DFT results

Within DD-r2SCAN, the Mg_Si–P_C complex in 4H-SiC (in its lowest form at each charge) (remark: not checked against measurements) is found to have a relaxation volume for q = -1, EF at the VBM of 18.1 Å³, a relaxation volume ΔV_rel of the -1 charge state, Fermi energy at the conduction band edge of 17.6 Å³, a dΔE_f/dε for (001) in-plane biaxial strain (positive in tension), q = -1, εF = 0 at the VBM of -538 meV/% and a dE_f/dε (uniaxial stress ∥ [100], tensile ε > 0, q = -1, EF = E_VBM) of -215 meV/%.
Within DD-r2SCAN, Cr on Sn's site in rutile SnO2 (space group P42/mnm) (in its lowest form at each charge) (remark: the spin is unsure; not checked against measurements) is found to have a relaxation volume for q = +1, EF at the VBM of -9.6 Å³ and a relaxation volume ΔV_rel of the +1 charge state, Fermi energy at the conduction band edge of -1.0 Å³.
The Mo_i defect in α-quartz GeO2 (space group P3121, trigonal) (in the lowest form on its migration path) was studied in DFT-r2SCAN (remark: a rival form or path lies close; not checked against measurements), where its relaxation volume for q = +2, EF at the VBM equals 24.3 Å³ and its relaxation volume ΔV_rel of the +2 charge state, Fermi energy at the conduction band edge equals 37.6 Å³.
Within DFT-HSE06, the N_O–Zr_La complex in hexagonal La2O3 (space group P-3m1, trigonal) (in its lowest form at each charge) (remark: not checked against measurements) is found to have a relaxation volume for q = -2, EF at the VBM of 2.5 Å³, a relaxation volume ΔV_rel of the -2 charge state, Fermi energy at the conduction band edge of 0.8 Å³, a dΔE_f/dε for (001) in-plane biaxial strain (positive in tension), q = -2, εF = 0 at the VBM of -60 meV/%, a strain sensitivity of the defect formation energy under [100] uniaxial tensile stress, signed minimum over orientations (q = -2, Fermi level at VBM) of -79 meV/% and a max ∂E_form/∂ε for [100] uniaxial stress, tension positive, maximum taken over orientations, charge state q = -2, εF = VBM of 24 meV/%.
Within DFT-r2SCAN, the Hf_Al–H_i complex in rhombohedral LaAlO3 (in its lowest form at each charge) (remark: rough, as the host's stress is far from linear; not checked against measurements) is found to have a defect relaxation volume for q = 0 of 20.0 Å³, a formation energy sensitivity to equibiaxial tensile strain in the (001) plane for the defect with charge 0, ∂E_form/∂ε of -409 meV/%, a minimum ∂E_form/∂ε over orientations, uniaxial tension along [100] with lateral relaxation, charge state 0 of -251 meV/% and a rate of change of the formation energy with uniaxial-stress tensile strain along [100], q = 0, highest value over orientations of 0 meV/%.
Within DFT-HSE06, Te on Si's site next to Te on Si's site in diamond cubic Si (space group Fd-3m) (in its lowest form at each charge) is found to have a defect relaxation volume for q = 0 of 22.0 Å³, a formation energy sensitivity to equibiaxial tensile strain in the (001) plane for the defect with charge 0, ∂E_form/∂ε of -169 meV/%, a minimum ∂E_form/∂ε over orientations, uniaxial tension along [110] with lateral relaxation, charge state 0 of -81 meV/% and a rate of change of the formation energy with uniaxial-stress tensile strain along [110], q = 0, highest value over orientations of -78 meV/%.
Within DFT-HSE06, the Ca_Hf–Ta_Hf complex in baddeleyite-type HfO2 (in its lowest form at each charge) (remark: not checked against measurements) is found to have a relaxation volume for q = -2, EF at the VBM of 6.5 Å³ and a relaxation volume ΔV_rel of the -2 charge state, Fermi energy at the conduction band edge of 6.4 Å³.
Within DFT-HSE06, the Mn_Ga–V_Ga complex in wurtzite GaN (space group P63mc, hexagonal) (in its lowest form at each charge) (remark: the spin is unsure; not checked against measurements) is found to have a defect relaxation volume for q = 0 of 3.1 Å³, a formation energy sensitivity to equibiaxial tensile strain in the (001) plane for the defect with charge 0, ∂E_form/∂ε of -109 meV/%, a minimum ∂E_form/∂ε over orientations, uniaxial tension along [100] with lateral relaxation, charge state 0 of -47 meV/% and a rate of change of the formation energy with uniaxial-stress tensile strain along [100], q = 0, highest value over orientations of -32 meV/%.